DFT results

* antiperovskite Sr₃NSb, -1% equibiaxial strain in (001): PBEsol on HSE06 bands+SOC electron mobility averaged over all directions at 300 K 144.0 cm²/Vs, average in-plane electron mobility at 300 K (strain plane) 108.0 cm²/Vs, μe,⊥(300 K) along the strain-plane normal 215.9 cm²/Vs, hole mobility μh at 300 K (averaged over directions) 148.8 cm²/Vs, average hole drift mobility in the plane of strain at 300 K 163.8 cm²/Vs, μh (300 K, perpendicular to the strained plane) 118.6 cm²/Vs